DFT results

When Sr(OH)(H₂O)₇⁺ (aq) (distorted square antiprismatic, singlet) is calculated with ωB97M-V/SMD//B3LYP-D4 with no outer waters, the intrinsic atomic orbital (IAO) charge of the Sr atom is 1.80 e, the average H2O ligand charge (IAO) is -0.01 e, the hydroxide ligand IAO charge is -0.72 e and the partial charge on the most positive H atom from intrinsic atomic orbital analysis is 0.426 e.
We ran ωB97M-V/SMD//B3LYP-D4 with no outer waters on [Sr(C₆H₅O₇)(H₂O)₅]− in water (dodecahedral, singlet, ligand bound by 1 alcohol OH and 2 carboxyl O, protonated at coordinated alcohol O; ligand, in any protonation state: citrate) and found that its intrinsic atomic orbital (IAO) charge of the Sr atom is 1.77 e, its intrinsic atomic orbital charge on the citrate ligand is -2.89 e, its average H2O ligand charge (IAO) is 0.02 e and its partial charge on the most positive H atom from intrinsic atomic orbital analysis is 0.424 e.
We ran ωB97M-V/SMD//B3LYP-D4 with no outer waters on aqueous [SrCl(H2O)7]⁺ (square antiprismatic, singlet) and found that its intrinsic atomic orbital (IAO) charge of the Sr atom is 1.77 e, its IAO partial charge on coordinated Cl is -0.86 e, its average H2O ligand charge (IAO) is 0.01 e and its partial charge on the most positive H atom from intrinsic atomic orbital analysis is 0.425 e.